Simulation summary

gallium arsenide (GaAs), rhodium dopant on a gallium site, in the q = +2 charge state by r2SCAN (remark: such values missed their lab check; one k-point can split like atoms by about 0.3 eV) => initial-state ΔE$_B$(As 3d) w.r.t. perfect crystal (avg. of 3 atoms at r = 2.4 Å from defect center, lower-valued of 2 site types at this r) 0.84 eV, initial-state As 3d core-level binding energy shift relative to the pristine crystal for an atom 2.4 Å from the defect center (higher value of 2 inequivalent site types at that distance) 0.91 eV